Simulation summary

crystal, space group, method, result
caesium titanium bromide, "Fm-3m, No. 225", r2SCAN+rVV10, volume 33.2 A^3/atom
wurtzite-derived Mg2PN3, -, DFT-r2SCAN, ε_∞ 3.97; min. optical phonon freq. (Γ point) 241 1/cm; highest zone-centre phonon wavenumber with the longitudinal-optical (LO) correction 1123 1/cm